α-silicon nitride, Ag_i, best-case growth conditions for incorporation, μ_Ag = 0 eV with the elemental standard state as zero; r2SCAN with HSE06 band edges (remark: a lower state may be missing; not checked against measurements); formation energy with Fermi level at valence band top (charge +1) -0.48 eV; formation energy with Fermi level at valence band top (charge 0) 4.41 eV; formation energy with Fermi level at valence band top (charge -1) 9.42 eV; formation energy with Fermi level at valence band top (charge -2) 15.41 eV; formation energy with Fermi level in mid gap 2.58 eV
B-niobium(V) oxide, Cu_i, chemical potentials referenced to the elemental phases; hybrid DFT (HSE06) (remark: a lower state may be missing; an unsure finite-size correction; not checked against measurements); formation energy with Fermi level at valence band top (charge +5) -6.16 eV
c-boron nitride, Ru_B, at the chemical-potential limit giving the lowest formation energy, Δμ(Ru) = 0 eV, Δμ(B) = -1.6 eV (elemental references); r2SCAN with HSE06 band edges (remark: not converged with the cell's size; not checked against measurements); formation energy with Fermi level at valence band top (charge +1) 6.01 eV; formation energy with Fermi level at valence band top (charge 0) 9.55 eV; formation energy with Fermi level at valence band top (charge -1) 14.21 eV; formation energy with Fermi level at valence band top (charge -2) 19.71 eV; formation energy with Fermi level in mid gap 8.91 eV
zincblende zinc selenide, Si_Se, chemical potentials referenced to the elemental phases; hybrid DFT (HSE06) (remark: not checked against measurements); formation energy with Fermi level at valence band top (charge -2) 7.76 eV
rocksalt magnesium oxide, Cu_i, best-case growth conditions for incorporation, μ_Cu = 0 eV with the elemental standard state as zero; r2SCAN with HSE06 band edges (remark: a lower state may be missing; not converged with the cell's size; an unsure finite-size correction; not checked against measurements); formation energy with Fermi level at valence band top (charge +3) 2.70 eV
In3AlAs4 (space group P-43m), interstitial F, an ordered alloy, in the growth that favours it most, with chemical potentials relative to the elements of -4.81 eV for F; r2SCAN+rVV10 with HSE06 band edges (remark: a lower state may be missing; not checked against measurements); formation energy with Fermi level at valence band top (charge +1) 2.16 eV; formation energy with Fermi level at valence band top (charge -1) 2.31 eV; formation energy with Fermi level in mid gap 1.79 eV
ZrO2 (space group Pca21), interstitial P, in the growth that favours it most, with chemical potentials relative to the elements of 0 eV for P; r2SCAN with HSE06 band edges (remark: a lower state may be missing; the guest may have taken a host atom's site; not checked against measurements); formation energy with Fermi level at valence band top (charge -3) 17.06 eV
HfZrO4 (space group Cmmm), interstitial P, in the growth that favours it most, with chemical potentials relative to the elements of 0 eV for P; r2SCAN with HSE06 band edges (remark: a lower state may be missing; not checked against measurements); formation energy with Fermi level at valence band top (charge +3) -6.56 eV; formation energy with Fermi level at valence band top (charge +1) 1.76 eV; formation energy with Fermi level at valence band top (charge 0) 5.58 eV; formation energy with Fermi level at valence band top (charge -1) 8.50 eV; formation energy with Fermi level at valence band top (charge -3) 16.12 eV; formation energy with Fermi level at valence band top (charge -4) 20.74 eV